* H-terminated Si(001)-(2×1) except at the reaction site, reaction SiH2* → Si* + H2(g) (elimination from an adsorbed fragment; the group's H leaves with one of its own H atoms) bridging neighbouring atoms of two dimers in one row (Si and Si), 2.36 nm² supercell: rev-vdW-DF2//r2SCAN+rVV10 (remark: not checked against measurements) activation barrier 1.85 eV, reverse barrier (from the adsorbed products) 0.73 eV